hybrid DFT (HSE06) run on W3Ti in P4/mmm, #123 finished: cell volume per atom = 16 Å^3/atom
MACE-MPA-0 (machine-learned potential) run on ZnCuPd2 in Cmmm, #65 finished: cell volume per atom = 14 Å^3/atom
r²SCAN+D4 run on InSe in Pnnm, #58 finished: cell volume per atom = 27 Å^3/atom
PBEsol+D3(BJ) run on AlGa2P2As in P3m1, #156, (0001)-plane biaxial strain: +2.4% finished: cell volume per atom = 22 Å^3/atom
PET-OMat-S (machine-learned potential) run on Mo3V4Zr in P4/mmm, #123 finished: cell volume per atom = 15 Å^3/atom
N12 run on MgHf2Au3 in P4/mmm, at 10 GPa finished: cell volume per atom = 17 Å^3/atom
MACE-MPA-0 (machine-learned potential) run on IrMo3 in Pm-3n, #223, P = 5 GPa finished: cell volume per atom = 15 Å^3/atom
DFT-PBEsol run on Zr2GaC in R3m finished: cell volume per atom = 17 Å^3/atom
hybrid DFT (HSE06) run on Hf4Te3Se in C2, #5 finished: cell volume per atom = 22 Å^3/atom
DFT (r2SCAN) run on InPS2Se2 in P1 finished: cell volume per atom = 27 Å^3/atom
PET-OMat-S (machine-learned potential) run on CdZnCa4As4 in Cm, #8 finished: cell volume per atom = 25 Å^3/atom
r²SCAN+D3(BJ) run on YCa2S3 in P-3m1, #164, +3% [0001] uniaxial strain finished: cell volume per atom = 22 Å^3/atom
optB88-vdW run on Ga2K2S3Te in P3m1, #156, P = 1 GPa finished: cell volume per atom = 30 Å^3/atom
DFT (r2SCAN) run on Al7Y2Mg in P-4m2, #115 finished: cell volume per atom = 20 Å^3/atom
r²SCAN+SOC run on InPt2Zn in Pmm2, #25 finished: cell volume per atom = 16 Å^3/atom
DFT-PBEsol run on W2Ti2CN in Imm2, #44 finished: cell volume per atom = 12 Å^3/atom